DFT results

crystal; symmetry; case; method; remark; energy of the pair relative to the two isolated defects [eV]
In7FeP8; Fmm2; close pair; GGA-PBEsol; doubtful: the cells may be in different spin or electronic states, so their differences needn't come from the stated change; -0.442
Hf6Ta4Ga5Ge; C2/m; close pair; N12; doubtful: it includes the strain energy of another functional's geometry; 0.025